Simulation summary

- the gas-phase dissociative electron attachment e⁻ + ZrCpCl3 → ZrCl3⁻ + Cp: B2GP-PLYP-D3(BJ)//ωB97X-D3(BJ) (remark: not checked against measurements; a ground state's spin is unsure; spin-contaminated) thermochemical threshold Eth(0 K) 3.14 eV
- F⁺ fragment ion production via e⁻ + CuF2 → CuF + F⁺ + 2e⁻ in the gas phase: r2SCAN-D4//ωB97X-D3(BJ) (remark: not checked against measurements) thermochemical threshold Eth(0 K) 21.55 eV
- Mg-substituted polar orthorhombic Hf0.5Zr0.5O2 with Mg on 3.12% of cation sites and 1.56% of the O sites vacant to compensate it, (001) film at -3% biaxial strain, one quasi-random Zr16Hf15MgO63 cell, single domain, axis 1 the long one and 3 along the polarization as counted from fluorite: r2SCAN+rVV10 (remark: not checked against measurements) stiffness tensor element c44 89 GPa, stiffness tensor element c55 101 GPa, stiffness tensor element c66 146 GPa
- hydroxylated monoclinic HfO2(-111), with 2.3 terminal OH and 2.3 bridging OH per nm², O atom (bonded to P, and to Hf of the surface) of intact adsorbed BuPO3H2, coverage 0.76 per nm²: r2SCAN ΔSCF on r2SCAN+rVV10 geometries (remark: its lab check passed, but had no case like this; at best metastable, as a reacted form is lower) O 1s binding energy (referenced to the vacuum level of the adsorbate-free surface, calibrated to one measured line) 536.43 eV, O 1s chemical shift referenced to the substrate's own O 1s line 1.23 eV, initial-state contribution to the O 1s core-level shift relative to the substrate peak 0.16 eV, final-state relaxation term in BE(O 1s) − BE(substrate O 1s) 1.07 eV